Calculated properties

cubic Ti<sub>2</sub>TaCd in Fm-3m, no. 225 was studied in HSE12, where its electronic density of states near the Fermi level (within about 0.2 eV) equals 0.864 states/eV per atom and its mean Fermi velocity ⟨v<sub>F</sub>⟩ equals 3.922 10⁵ m/s.